With HSE, we obtain for interstitial Mn in diamond cubic Si (space group Fd-3m) (charge +2, spin 5/2, about Td symmetry, nucleus: Mn with 10 Si at 2.48 to 2.77 Å, part of the defect and with the most spin) (remark: not checked against measurements) a quadrupole coupling eQVzz/h of ⁵⁵Mn of 0.00 MHz.
With HSE, we obtain for a Mn-for-Ga substitution in monoclinic Ga₂O₃ (charge +1, spin 3/2, on the Ga site with 6 O at a mean 2.00 Å, about Cs symmetry, nucleus: Mn with 6 O at 1.87 to 1.97 Å, part of the defect and with the most spin) (remark: not checked against measurements) a quadrupole coupling eQVzz/h of ⁵⁵Mn of 8.94 MHz and a field-gradient asymmetry η of 0.85.
With r²SCAN on HSE06 geometries, we obtain for a Mn-for-Ga substitution in InGaZnO₄ (space group P2/m) (Ga and Zn ordered in rows, charge +1, spin 3/2, about Cs symmetry, nucleus: Mn with 5 O at 1.78 to 2.02 Å, part of the defect and with the most spin) (remark: not checked against measurements) a quadrupole coupling eQVzz/h of ⁵⁵Mn of 36.2 MHz.
Calculations on a Mn-for-Ga substitution in alpha-GaN (charge +2, spin 1, about C3v symmetry, nucleus: Mn with 4 N at 1.81 Å, part of the defect and with the most spin) with DD-PBE0 on HSE06 geometries (remark: not checked against measurements) yield a quadrupole coupling eQVzz/h of ⁵⁵Mn of 3.64 MHz.
Calculations on a Mn-for-Si substitution in 4H-SiC (4H polytype, charge +1, spin 1, on the hexagonal site of Si, about C3v symmetry, nucleus: Mn with 4 C at 1.91 to 1.92 Å, part of the defect and with the most spin) with PBEsol on HSE06 geometries (remark: not checked against measurements; may be spin-contaminated) yield a quadrupole coupling eQVzz/h of ⁵⁵Mn of 1.84 MHz.
Calculations on a Mn-for-Hf substitution in monoclinic HfO₂ (charge +2, spin 5/2, about C1 symmetry, nucleus: Mn with 6 O at 1.83 to 2.05 Å, part of the defect and with the most spin) with r²SCAN on HSE06 geometries (remark: not checked against measurements) yield a quadrupole coupling eQVzz/h of ⁵⁵Mn of 26.1 MHz.